At the r2SCAN level, an extra Nb atom in amorphous W50Si20N30 (relaxed from the largest voids, mean over sites) (remark: a learned potential made the glass) shows a Bader charge of Nb at rest of 1.38 e, a Bader volume of Nb at rest of 12.8 Å^3, a local magnetic moment of Nb in the relaxed position of 0 μ_B and a distance from Nb to its nearest neighbor at rest of 2.12 angstrom.
At the r2SCAN level, Nb on Ru's site in RuSi in Pm-3m shows a net Bader charge of niobium of 0.64 e, an atomic magnetic moment of niobium of 0 μ_B, a relaxation volume of 5.2 Å^3, a d_min(Nb-Si) of 2.55 angstrom and a d_min(Nb-Ru) of 3.00 angstrom.
At the r2SCAN level, a niobium atom occupying a titanium lattice site (Nb_{Ti}) in tetragonal TaTiN2 in No. 141 (ordered alloy) shows a net Bader charge of niobium of 1.58 e, an atomic magnetic moment of niobium of 0 μ_B, a relaxation volume of 4.1 Å^3, a d_min(Nb-N) of 2.22 angstrom and a d_min(Nb-Ta) of 2.86 angstrom.
At the r2SCAN level, vacancy-mediated niobium diffusion in trigonal Al3Ni2 in No. 164 (replacing nickel, with a nickel-site vacancy as its partner) shows a niobium Bader net charge in the minimum-energy state of -0.33 e, a Nb magnetic moment in the lowest-energy configuration of 0 μ_B, a relaxation volume in the lowest-energy state of 8.2 Å^3, a d_min(Nb-Al) in the lowest-energy configuration of 2.59 angstrom and a d_min(Nb-Ni) in the lowest-energy configuration of 2.81 angstrom.
At the r2SCAN level, the niobium-silicon pair (Nb_{Hf}–Si_{Hf}) in m-hafnium dioxide (charge +1, atom: Nb with 7 O at 1.94 to 2.25 Å, part of the defect) shows a ground-state Bader charge of Nb of 2.84 e.
According to r2SCAN, niobium hopping between interstitial positions in orthorhombic dinickel silicide in No. 62 (short axis b, intermediate axis a, long axis c) has a niobium Bader net charge in the minimum-energy state of 1.19 e, a Nb magnetic moment in the lowest-energy configuration of 0 μ_B, a relaxation volume in the lowest-energy state of 27.3 Å^3, a d_min(Nb-Si) in the lowest-energy configuration of 2.52 angstrom and a d_min(Nb-Ni) in the lowest-energy configuration of 2.65 angstrom.
At the r2SCAN level, Nb substituting for Ti in amorphous Ti42Si8N50 (mean across local environments, one per site) (remark: a learned potential made the glass) shows a Nb Bader charge of 1.70 e, a V_Bader(Nb) of 12.6 Å^3, an on-site magnetic moment of Nb of 0 μ_B and a first-neighbour distance of the Nb atom of 2.06 angstrom.